Calculated properties

DFT-r2SCAN predicts that Hf₂ZrGeO₈ (space group No. 121) has a mass per unit volume of 8.26 g/cm³, an energy relative to competing phases of 11 meV per atom and an atomization energy per atom of 7.04 eV/atom. BSE on r2SCAN predicts that La₂Bi₄O₉ (space group No. 5) has a linear dichroism in O K-edge XAS of 1.81 Mb and an E_CBM − E_peak for the first O K-edge XANES peak (BSE) of -1.7 eV. When In2O3 (cubic, Ia-3) is measured, the electron mass is 0.3 m_e. r2SCAN+rVV10 gives corundum-type In₂O₃ an electron DOS mass of 0.19 m_e, a valence-band DOS effective mass of 16.00 m_e, a minimum energy separation to the next conduction band for states near the CBM of 4.26 eV, an electron effective mass in the lightest direction of 0.20 m_e, a largest principal value of the conduction-band effective mass tensor of 0.20 m_e and a splitting between the spin-up and spin-down conduction band minima of 0.00 eV. HSE06+D3 gives CClF₃ (space group No. 36) a net magnetic moment μ of 0.00 μ_B/atom. the Boltzmann equation for a metal (on r2SCAN's electron-phonon coupling, with PBEsol's spin-orbit correction) predicts that Ta₂Re (space group No. 139) has a conduction-electron mean free path at 300 K calculated with r2SCAN plus any correction for spin-orbit interaction of 22.4 nm, an intrinsic (phonon-limited) resistivity ρ at 300 K of 5.95 μΩ-cm, an electrical resistivity of a square nanowire 8 nm wide at 300 K (r2SCAN, with any SOC correction) of 19.0 μΩ-cm, a Drude relaxation time at 300 K (r2SCAN, with any spin-orbit correction) of 27.1 fs, a resistivity along the most resistive direction divided by that along the least resistive (r²SCAN, any spin-orbit correction included) of 1.92 and a r2SCAN electron-phonon resistivity at 300 K in the lowest-resistivity direction, including any SOC correction of 5.00 μΩ-cm. ensemble Monte Carlo (on r2SCAN's valleys corrected by HSE06, with an input set by hand) gives chalcopyrite CdGeP₂ (bands: hse06, direction: fastest, kelvin: 300, field: 100, length: 50, height: 0.08) (remark: with an input chosen by hand) a peak drift velocity vp of electrons of 0.54 10⁷ cm/s, a field strength at which the electron drift velocity rises to 90% of its maximum of 27 kV/cm, a relative decrease in electron velocity between the peak-velocity field and twice that field of 5 %, an electron drift velocity at 100 kV/cm of 0.53 10⁷ cm/s, an average carrier energy for electrons under a 100 kV/cm applied field of 0.188 eV and a transient electron drift velocity averaged over the initial 50 nm at 100 kV/cm of 0.64 10⁷ cm/s. AMSET without the carriers' screening of phonons (r2SCAN's bands fitted to HSE06's, with spin-orbit coupling) predicts that Be5Te3Se2 (space group C2) (temperature: 600, bands: hse06, carriers: holes, doping: 19) has an AMSET thermopower at 600 K for 10¹⁹ cm⁻³ hole doping of 362 uV/K, a p-type PF_max (AMSET, 600 K) of 18.4 μW/(cm K²), a (S²σ)_max for hole doping along the highest-PF axis (AMSET, T = 600 K) of 19.6 μW/(cm K²), a p-type power factor anisotropy at 600 K (AMSET, best-axis peak over worst-axis value at the same doping) of 1.1 and a maximum p-type thermoelectric figure of merit at 600 K (assumed κL) of 0.69. DFT-r2SCAN predicts that YB (space group R-3m) has a phonon contribution to the resistivity at T = 300 K along the best-conducting axis of 37.78 μΩ-cm. Experiment gives LaGaO3 (perovskite, Pnma) a density of 7.208 g/cm³ (from unit-cell volume). DFT-r2SCAN predicts that rhombohedral perovskite LaGaO₃ has a mass per unit volume of 7.23 g/cm³, an energy relative to competing phases of -15 meV per atom and an atomization energy per atom of 6.02 eV/atom. anisotropic Eliashberg theory in PBEsol gives Nd3Rh3Si (space group C2/m) a Tc obtained by solving the anisotropic Eliashberg equations of 0.8 K. DFT-r2SCAN predicts that the (101) surface of WMoSi4 (space group P4/mmm) has a surface formation energy of 2.32 J m-2. DFT-r2SCAN predicts that La₆HfO₁₂ (space group No. 148) has a mass per unit volume of 6.45 g/cm³, an energy relative to competing phases of 96 meV per atom, an atomization energy per atom of 6.83 eV/atom and a density of states at the Fermi energy of 0.47 per eV per atom. DFT-r2SCAN predicts that Ge3Si13 (space group P1) has a bulk modulus B of 92 GPa. r2SCAN+rVV10 gives Cu₄TiSe₄ (space group No. 121) a volume of 19.4 Å^3/atom. Boltzmann equation in r2SCAN+D4 gives GeSeS (space group No. 14) a relative coherence contribution to the lattice thermal conductivity at 300 K (BTE, r2SCAN) of 3.00 %, a BTE-calculated mean phonon thermal conductivity κph at 300 K using the r²SCAN functional of 2.37 W m⁻¹ K⁻¹, a mean fractional phonon linewidth ⟨Γ/ω⟩ at T = 300 K from vdW-corrected r²SCAN of 1.1 %, a lattice thermal conductivity along the least conductive direction at 300 K (BTE, r2SCAN) of 0.93 W m⁻¹ K⁻¹ and a lattice thermal conductivity anisotropy κ_max/κ_min at 300 K (dispersion-corrected r2SCAN) of 4.23. DFT-r2SCAN gives TiNiSi-type MnNiGe a shear modulus of 52 GPa and a Young modulus of 136 GPa. DFT-HSE06 predicts that Ca₂PF (space group No. 166) has a computed minimum direct energy gap of 1.96 eV. r2SCAN+rVV10 with independent particles and HSE06's gap, at long wavelengths gives Cs₂LiTaTe₄ (space group No. 70) a static birefringence Δn (IPA) of 0.075 and an independent-particle refractive index in the long-wavelength limit of 2.33. DFT-r2SCAN gives Ga₈BiAs₇ (space group No. 216) a highest principal lattice thermal conductivity (LTC) at 300 K from an r2SCAN phonon BTE calculation of 18.41 W m⁻¹ K⁻¹ and a κL(isotopically pure)/κL(natural) − 1 (r2SCAN, 300 K) of 1.32 %. r2SCAN+rVV10 predicts that Pa3Au4Zn2 (space group C2/m) has a volume of 20.0 Å^3/atom. r2SCAN with the coupling to phonons gives HfCu₄Cd (space group No. 216) a linear specific heat coefficient at the r2SCAN level of 1.88 mJ/(mol K²). AMSET without the carriers' screening of phonons (r2SCAN's bands fitted to HSE06's, with spin-orbit coupling) predicts that Bi₃ScS₆ (space group No. 11) (temperature: 900, bands: hse06, carriers: holes, doping: 19) has an AMSET thermopower at 900 K for 10¹⁹ cm⁻³ hole doping of 535 uV/K, a p-type PF_max (AMSET, 900 K) of 4.2 μW/(cm K²), a (S²σ)_max for hole doping along the highest-PF axis (AMSET, T = 900 K) of 7.3 μW/(cm K²), a p-type power factor anisotropy at 900 K (AMSET, best-axis peak over worst-axis value at the same doping) of 8.8 and a maximum p-type thermoelectric figure of merit at 900 K (assumed κL) of 0.33. DFT-r2SCAN gives Li₃Sc₅Se₈ (011̄2) (space group No. 166) a surface formation energy of 0.47 J m-2. Meep, on r2SCAN gives Y₂CTe (space group No. 166) a WGP ER (λ = 193 nm) of 26.0 dB and a TM transmittance of the wire-grid polarizer at 193 nm of 29 %.